First-principles data

crystal & symmetry & system & theory & surface energy per unit area [J/m^2] \\
\hline
Ba3Al2Si2 & Immm & (010) surface, 5.1 Å film & PET-OMAD-S (machine-learned potential) & 0.49 \\